Simulation summary

[binary-encounter-Bethe (BEB) theory on Hartree-Fock orbitals with an ωB97M-V threshold] gaseous Si(SiCl3)Cl2, name: dichloro(trichlorosilyl)silicon (remark: this method missed its lab check): maximum total electron ionization cross section σ_max = 19.9 Å²
[transition-state theory on PBEsol with r²SCAN+rVV10's prefactor] a single Au adatom at an A step (with a square microfacet) of Re(0001) (remark: the same calculation in r2SCAN+rVV10 missed its lab check on barriers): hopping rate per path along the step edge, at its foot, at 25 °C = 660 s⁻¹, hopping rate per path along the step edge, at its foot, at 100 °C = 57000 s⁻¹, hopping rate per path along the step edge, at its foot, at 250 °C = 9.4e+06 s⁻¹, hopping rate per path along the step edge, at its foot, at 400 °C = 1.6e+08 s⁻¹
[PBEsol on rescaled r²SCAN geometries] hafnium(III) nitride (HfN) (No. 225), isolated 0.23 nm thick (100) slab, thickness of 1 atomic plane (remark: functionals differ widely on its moments): g(E_F), electronic density of states per atom at the Fermi level = 0.789 states/(eV atom)
[r2SCAN] antipolar Pbca phase of HfO₂ with Y and Nb substituted on 6.25% and 6.25% of the cation sites, respectively, in-plane lattice fixed to the polar phase's (001) plane at 0% biaxial strain, most stable orientation of this phase, one Hf₂₈Y₂Nb₂O₆₄ special quasirandom structure (remark: not checked against measurements): pseudocubic short-axis length = 5.020 Å, intermediate axis length of the pseudocubic unit cell = 5.043 Å, longest pseudocubic lattice parameter = 5.257 Å
[HSE06] ordered Hf₀.₅Zr₀.₅O₂ (No. 7), Ta_{Hf}-F_{O} associate, polar orthorhombic phase, Hf and Zr in alternate (001) planes, charge -1, spin 1/2, on the O site with 2 Hf and 2 Zr at a mean 2.19 Å, about C1 symmetry, nucleus: Zr with 7 O at 2.04 to 2.31 Å, 3.17 Å from the atom with the most spin (remark: hardly checked against measurements for such a metal; this charge is never the stable one; the isotropic part is numerically unsure by about 3 MHz; the isotropic part lacks core polarization): ⁹¹Zr isotropic hyperfine coupling constant = 16.4 MHz
[r²SCAN+rVV10] Ti(OiPr)4 adsorbed on bare Al(111), coverage 0.69 per nm², intact: ΔΦ = -1.05 eV
[r²SCAN molecular dynamics] Si₀.₅Ge₀.₅(100)(2×1) with one H at each end of every dimer, after taking up 3.3 × 10¹⁴ HCl/cm², recoil ejection of Cl from the surface, kick along the outward normal to the Cl atom, which has 1 Cl-Si bond to the surface and is outermost, 1.22 nm² cell at 0 K, one trajectory after a recoil of 4.246 eV, the departing fragment being the kicked atoms with any ligands that hung on them, less any that have broken away: KE_⊥ of the departing fragment at 10.69 fs = 3.65 eV, KE_⊥ of the departing fragment at 23.46 fs = 2.46 eV, KE_⊥ of the departing fragment at 38.86 fs = 1.23 eV, KE_⊥ of the departing fragment at 78.46 fs = 0.06 eV, KE_⊥ of the departing fragment at 135.66 fs = 0.01 eV
[ωB97M-V/C-PCM//B3LYP-D4] the aqueous cleavage of the Si-Cl bond of Si(SiH3)3-Cl (a cluster model of silicon after a halogen's etch) by F⁻, 6 further explicit waters, etchant at 1 mol/L, associative path (remark: this method missed its lab check; no saddle was found, so a constrained structure stands in for it): ΔG of TS2 vs. separated reactants (Si–Cl cleavage, 25 °C) = -31.9 kJ mol⁻¹